{"formula": "clean W(110) vs. a-Si₃N₄, σ(NH₂) = 4.3 nm⁻², σ(NH) = 4.3 nm⁻²", "case": "initial uptake of tetrakis(dimethylamido)hafnium after the inhibitor trimethylamine (100 Pa; a layer with a one-molecule gap in each cell wherever it stays), precursor supplied at 10 Pa", "xc": "transition-state theory on optB88-vdW//r2SCAN+rVV10 (no better than guessing on published processes)", "remark": "r2SCAN+rVV10 missed its lab check on sticking probabilities; first steps on ideal surfaces, not a film's selectivity; one patch of a glass that a learned potential made; the slab has a lower form; this approach missed its lab check on selectivity", "log10 of the uptake rate on W(110) over that on Si3N4 (150 °C)": -11.8, "log10 of the uptake rate on W(110) over that on Si3N4 (250 °C)": -9.9, "log10 of the uptake rate on W(110) over that on Si3N4 (350 °C)": -8.3}